Formula & Space group & Case & Method & Remark & Result \\
\hline
wurtzite-kesterite copper zinc silicon sulfide & - & [100] axis strained uniaxially by +2% & DFT-r2SCAN & - & longest Zn–X distance (X = first-shell neighbor) 2.362 Å; strain averaged over the two transverse directions -0.477 % \\
GaAl₂P₂As & #156 & [112̄0] axis strained uniaxially by -1% & GFN1-xTB (tight binding) & - & strain energy per atom 0.632 meV atom⁻¹; uniaxial normal stress (compression negative) -0.951 GPa \\
β-tungsten & - & (110) plane strained biaxially by -1.2% & DFT-r2SCAN & without LO-TO splitting & maximum zone-center phonon frequency (no LO-TO splitting) 262 1/cm \\
W₂GeP & #99 & - & DFT-HSE06 & - & θD from elastic constants 482.7 K \\
BaY2O4 & Fd-3m & - & DFT-HSE06 & - & theoretical band gap 4.8 eV \\
BeMn₃Se₄ & #160 & - & DFT-PBEsol & not the ground state & atomic volume 22 Å³/atom \\
Li₄SrAs₂ & #166 & - & DFT (LDA) & - & theoretical band gap 0.7 eV \\
Cs₂ThI₂Br₄ & #12 & - & DFT-PBEsol & doubtful & direction-averaged hole mass mh (harmonic mean) 1.739 mₑ \\
C11b Cr₂Al & #139 & [100] axis strained uniaxially by -2% & DFT-PBEsol & - & DOS near EF (about ±0.2 eV) 0.864 states/eV per atom; avg. Fermi velocity vF 2.709 10⁵ m/s; strain energy per atom 4.682 meV atom⁻¹; uniaxial normal stress (compression negative) -6.289 GPa \\
TiRhPtAu & #47 & in the ZrRhPtAu lattice & DFT-r2SCAN & - & softest optical mode frequency at q = 0 (negative if unstable) -76.94 1/cm \\
YNi₃Au₂ & #191 & - & r2SCAN+rVV10 & - & formation energy -0.3 eV per atom \\
TiRu₂P₂ & #139 & - & DFT-r2SCAN & - & atomic volume 14 Å³/atom \\
PtNiB₂ & #31 & - & r2SCAN+rVV10 & - & formation energy -0.1 eV per atom \\
LiYPtSi & #216 & - & WC & - & direction-averaged hole mass mh (harmonic mean) 0.283 mₑ \\
Fe₄Pd₆ZnAg & #139 & - & AM05 & - & DOS near EF (about ±0.4 eV) 0.712 states/eV per atom; spin polarisation in the vicinity of the Fermi level -57.08 %; maximum atom-resolved spin moment 3.072 μB \\
YCo₂P₂ & #139 & - & PET-OMat-S (machine-learned potential) & - & atomic volume 14 Å³/atom \\